Simulation summary

Task: estimate the r²SCAN+rVV10 result for the reaction HI(g) → I(surface) + 1/2 H2(g) on originally adsorbate-free Si(100) with buckled dimer rows in p(2×2) order, with 8.5 I nm⁻² added by adsorption (1.18 nm² slab cell) (remark: this method missed its lab check on metals; a rebuilt layer, which a real surface needn't reach).
Answer: mean reaction energy (from zero up to this coverage) -1.41 eV

Task: estimate the r²SCAN result for a scandium atom occupying a silicon lattice site complexed with a beryllium atom occupying a silicon lattice site in 4H-SiC (4H polytype, -1 charge state, Si site with 4 C neighbors at 1.88–1.89 Å) (remark: HSE06 may give another structure).
Answer: Bader charge of C (one atom 1.4 Å from the defect's centre) -2.17 e, Bader charge of C (mean over 2 atoms 2.4 Å from the defect's centre) -2.76 e, Bader charge of C (mean over 2 atoms 2.6 Å from the defect's centre) -2.61 e, Bader charge of Si (one atom 2.6 Å from the defect's centre) 2.75 e, Bader charge of Si (mean over 2 atoms 2.7 Å from the defect's centre) 2.71 e and Bader charge of C (one atom 3.2 Å from the defect's centre) -2.24 e

Q: What does DD-PBE0 give for vacant O site in amorphous In–Hf oxide (In:Hf = 5:1) (site average) (remark: a learned potential made the glass; not checked against measurements)?
A: The lowest single-hop barrier (charge +2, the vacancy moves) is 0.52 eV.

Task: estimate the r²SCAN with HSE06 band edges result for an iridium atom occupying a magnesium lattice site in rutile MgF2 (P42/mnm) (growth conditions chosen to minimise the dopant's formation energy, chemical potentials of 0 eV (Ir) and -7.32 eV (Mg) referenced to the elements) (remark: the defect may not keep this charge in a larger cell; an unsure finite-size correction; not checked against measurements).
Answer: formation energy with Fermi level at valence band top (charge -4) 37.92 eV

Task: estimate the DD-RSH-CAM result for Ta on Ga's site in luzonite Ga3AlAs4 (P-43m) (an ordered alloy).
Answer: distance from the Ta atom to its nearest neighbour, As (charge +1) 2.50 Å, displacement of the Ta atom from the lattice site (charge +1) 0.02 Å, distance from the Ta atom to its nearest neighbour, As (charge 0) 2.52 Å and displacement of the Ta atom from the lattice site (charge 0) 0.01 Å

Task: estimate the HSE06-D3(BJ)//r²SCAN+rVV10 result for the etch step ClF3(g) → ClF2 (on 1 O) + F (on 1 Zr) (ClF3 breaking its Cl-F bond) on clean monoclinic ZrO2(-111) surface (A_cell = 1.33 nm²) (remark: not checked against measurements; a barrierless path may exist; other bonds change too).
Answer: activation barrier (from the start of the path) 0.07 eV, transition-state energy (relative to the separated reactants) -1.28 eV, reverse barrier 0.18 eV and overall barrier (largest rise from any state to a later one) 0.10 eV

Task: estimate the r²SCAN result for a zinc atom occupying a ruthenium lattice site in Ru2Al3 (I4/mmm) (chemical potentials bounded by the elemental phases or spontaneous vacancy formation, competing compounds not considered) (remark: not checked against measurements).
Answer: solution energy (Ru-rich, Zn from bulk Zn) 1.62 eV and solution energy (Al-rich, Zn from bulk Zn) -0.30 eV

Task: estimate the HSE06 result for vacant O site near the junction of HfSiO4 with the (001) surface of Si (5.6 Å into the amorphous HfSiO4 from interface 1, the upper (001) face of Si against HfSiO4, at a site bonded to 1 Hf + 1 Si, Fermi level at the VBM of Si, against O2 molecules) (remark: one site in one model; not converged with the cell's size; a lower structure may be missing; not checked against measurements).
Answer: formation energy (charge +2) 5.90 eV

Q: What does PBEsol ΔSCF on r²SCAN+rVV10 geometries give for an As atom (bonded to 3 H, and to Ti of the surface) of intact adsorbed AsH3 on clean anatase TiO2(101) surface (coverage 0.86 × 10¹⁴ cm⁻²) (remark: not checked against measurements)?
A: The core-level As 3d5/2 binding-energy shift (relative to As bonded to 3 H in gaseous AsH3) is -0.50 eV.

Task: estimate the B3LYP-D4/C-PCM result for the first intermediate in the aqueous oxidation of the Si-C bond of SiF3-CH2SiH3 (a cluster model of SiC or SiCO) by HO2⁻ (3 further explicit waters, etchant at 1 mol/L, multistep oxidation; at this point: adduct).
Answer: Si-C distance (bond to the leaving group) 1.874 Å, Si-O distance (new bond) 1.789 Å and angle between the new bond and the bond to the leaving group 88 degrees

Q: What does r²SCAN+rVV10 give for an uncharged 180° domain wall in SnS-type SiTe monolayer (wall seeded at an upper-metal atomic row, 2 walls per 10 cells) (remark: not checked against measurements; the wall may be at a saddle, and functionals differ widely)?
A: The wall width (from the steepest gradient between rows) is 8.6 Å and the peak polar displacement between the walls as a share of the uniform layer's is 0.90.

Q: What does G0W0@ωB97X-D3(BJ)//ωB97X-D3(BJ) give for gaseous Fe(CO)4(PMe3) (name: tetracarbonyl(trimethylphosphine)iron) (remark: not checked against measurements)?
A: The binding energy of occupied level 7 (counted from the highest, with levels of like energy grouped) is 14.4 eV, the binding energy of occupied level 8 (counted from the highest, with levels of like energy grouped) is 14.6 eV, the binding energy of occupied level 9 (counted from the highest, with levels of like energy grouped) is 14.9 eV, the binding energy of occupied level 10 (counted from the highest, with levels of like energy grouped) is 14.9 eV, the binding energy of occupied level 11 (counted from the highest, with levels of like energy grouped) is 15.1 eV and the binding energy of occupied level 12 (counted from the highest, with levels of like energy grouped) is 15.6 eV.